{"compound": "Ga7AsP3Sb3", "space_group": "R3, no. 146", "method": "PBE", "volume [A^3/atom]": 24.8}